AM05 gives Ag<sub>2</sub>AlGaS<sub>2</sub>Te<sub>2</sub> (C2) an energy of mixing from AgGaSTe and AgAlSTe in the I212121 structure of 0.869 meV/atom.